Calculated properties

At the PBEsol+D3(BJ) level, InS (#194) shows a reciprocal of the direction-averaged inverse hole effective mass of 0.317 m0.
At the rVV10 level, C20F14N4 (#2) (P = 3 GPa) (remark: doubtful) shows a reciprocal of the direction-averaged inverse hole effective mass of 5.083 m0.
According to r²SCAN+D3(BJ)-ATM+SOC, BaMg2Si2O7 (#15) (uniaxial strain ε = +2% along [100]) has a reciprocal of the direction-averaged inverse hole effective mass of 6.212 m0, a strain energy of 1.240 meV/atom and a uniaxial stress (+ tensile, − compressive) of 1.470 GPa.
At the DFT (LDA) level, SrIn2S4 (#97) shows a reciprocal of the direction-averaged inverse hole effective mass of 0.885 m0, a shear modulus (VRH average) of 22.61 GPa, a Hill-averaged Young's modulus of 57.34 GPa, a c11 of 65.93 GPa and a c12 of 23.17 GPa.